Simulation summary

Compound  Space group  Case  Functional  Remark  Result
Mg-Ru-In compound Mg₃Ru₂In₂  R3̄m, No. 166  -  HSE06  -  DOS within ~0.2 eV of E_F 0.279 states/eV per atom; shear modulus (VRH average) 46.25 GPa; E_VRH 119.0 GPa; elastic constant C11 187.3 GPa; elastic constant C12 101.2 GPa; elastic constant C13 27.72 GPa
W2Si  P-31m  -  LDA  -  DOS within ~0.2 eV of E_F 0.398 states/eV per atom
La-Pd-Cd compound La₂Pd₂Cd  P4/mbm, No. 127  -  r²SCAN  doubtful  DOS within ~0.2 eV of E_F 0.722 states/eV per atom
TiMoS₂Se₂  P3m1, No. 156  +3% strain along [112̄0], no Poisson relaxation  rVV10  -  DOS within ~0.2 eV of E_F 0.353 states/eV per atom; E_strained − E_unstrained 7.662 meV/atom; tension-positive uniaxial stress 4.099 GPa
VNi5  Cmmm  +1.5% uniaxial strain along [001]  GGA-PBEsol  -  DOS within ~0.2 eV of E_F 1.070 states/eV per atom; E_strained − E_unstrained 1.389 meV/atom; tension-positive uniaxial stress 2.838 GPa
cobalt platinum nickel silicide (CoPtNi₂Si₄)  Pm, No. 6  under uniaxial strain of +2% in the [100] direction  r²SCAN  -  DOS within ~0.2 eV of E_F 0.252 states/eV per atom; tension-positive uniaxial stress 3.177 GPa
Ti-Nb-Ni-Cd compound TiNbNi₂Cd₂  P3̄m1, No. 164  -  r²SCAN  -  DOS within ~0.2 eV of E_F 0.521 states/eV per atom
gold silver germanide (Au₄Ag₄Ge)  I4/mmm, No. 139  -  r2SCAN+SOC  -  DOS within ~0.2 eV of E_F 0.289 states/eV per atom